First-principles data

formula; case; functional; remark; mean phonon-defect scattering rate from the mass change alone (2 THz) [ns⁻¹]; mean phonon-defect scattering rate from the mass change alone (3 THz) [ns⁻¹]; mean phonon-defect scattering rate from the mass change alone (4 THz) [ns⁻¹]; mean phonon-defect scattering rate from the mass change alone (6 THz) [ns⁻¹]; mean phonon-defect scattering rate from the mass change alone (8 THz) [ns⁻¹]; mean phonon-defect scattering rate from the mass change alone (12 THz) [ns⁻¹]
4H-silicon carbide; Sb_C, 4H, hex. C site, net charge +1, 1E+20 defects/cc, excl. free-carrier scattering; HSE06 (partly with r2SCAN force constants) + T-matrix and Boltzmann transport; "the same calculation in r2SCAN missed its lab check on dopants that give free carriers; from a small supercell, whose images affect the defect strongly"; 1.4; 12; 87; 290; 78; 75